Simulation summary

At the HSE06 on r²SCAN geometries level, SnO2 (P42/mnm) with Hf on 3.12% of the Sn sites (8.6×10²⁰ cm⁻³) (periodic array of neutral dopants, at the undoped r2SCAN lattice, no spin-orbit coupling) (remark: not checked against measurements) shows a centre of the Hf d level in the conduction band measured from the top of the valence band of 6.19 eV, an onset of the Hf d band within the conduction band, measured from the valence band top of 6.11 eV, a top of the Hf-derived d level resonant in the conduction band, referenced to Ev of 6.28 eV, a Hf d-level filling in the conduction band of 0.0 % and a proportion of the hafnium d level in the conduction band residing on hafnium of 37 %.